formula & space group & case & functional & remark & total spin moment m$_s$ of the cell [μB] & maximum site-projected spin moment [μB] \\
\hline
tetragonal BaMoO$_4$ & - & Mo-site Pb ($\mathrm{Pb_{Mo}}$), 1 of 4 replaced & r2SCAN+rVV10 & - & 2 & 0.882 \\
ThCdNAs & No. 166 & neutral As vacancy defect ($\mathrm{v_{As}}$), 32 atoms/cell & r2SCAN+rVV10 & doubtful: the moment doesn't fit the electron count, so bands are partly filled on this k-mesh & 0.533 & 0.046 \\
zinc blende MgSe & No. 216 & Mg-site Cr ($\mathrm{Cr_{Mg}}$), 6.25% Cr doping & r2SCAN & - & 4 & 3.664 \\
spinel GeCu$_2$O$_4$ & No. 141 & Cu-site In ($\mathrm{In_{Cu}}$), 1 of 8 replaced & r2SCAN & doubtful: the moment doesn't fit the electron count, so bands are partly filled on this k-mesh & 0.632 & 0.691 \\
Cd$_2$Zn$_2$S$_3$Te & No. 156 & Te-site P ($\mathrm{P_{Te}}$) (next to 1 Cd and 3 Zn), 1 of 6 replaced & r2SCAN & doubtful & 0.470 & 0.077 \\
Zn$_2$SiO$_4$-V & No. 74 & Zn-site Ag ($\mathrm{Ag_{Zn}}$) (site 2 of 3), 1 of 8 replaced & r2SCAN+rVV10 & - & 1 & 0.468 \\
Cs$_2$TeCl$_4$Br$_2$ & No. 139 & neutral Br vacancy defect ($\mathrm{v_{Br}}$), 36 atoms/cell & PBEsol & - & 1 & 0.311 \\
NiBF$_5$ & No. 15 & F-site S ($\mathrm{S_{F}}$) (site 1 of 3), 1 of 20 replaced & r2SCAN+rVV10 & not the ground state & 9 & 1.766 \\